Simulation summary

Calculations on LaSeF (R-3m, #166) with PBEsol yield an E_f of -2.90 eV atom⁻¹.
Calculations on SnPbK2Sb2 (P3m1, #156) with r2SCAN yield an E_f of -0.43 eV atom⁻¹.
Calculations on AgCuSr2F8 (Fmmm, #69) with SevenNet-l3i5 (machine-learned potential) yield an E_f of -2.69 eV atom⁻¹.
With optPBE-vdW, we obtain for La4SeO3 (Pm-3m, #221) an E_f of -2.48 eV atom⁻¹.